Within rev-vdW-DF2, TiCl₄ on clean Rh(111) (molecular adsorption, coverage 1.01 nm⁻²) is found to have a shortest bond from adsorbate Ti to surface Rh of 2.14 Å.